Computed values

Calculations on Hf$_{3}$SeTe [Cmcm, No. 63] with r²SCAN+rVV10 (remark: doubtful: it includes the strain energy of another functional's geometry) yield a ΔH$_{mix}$ relative to Hf$_{3}$Te$_{2}$ (I4/mmm) and Hf$_{3}$Se$_{2}$ (I4/mmm) of 10.34 meV per atom.
With optB88-vdW, we obtain for Hf$_{6}$SeTe$_{3}$ [Amm2, No. 38] (remark: doubtful: it includes the strain energy of another functional's geometry) a ΔH$_{mix}$ relative to Hf$_{3}$Te$_{2}$ (I4/mmm) and Hf$_{3}$Se$_{2}$ (I4/mmm) of 5.409 meV per atom.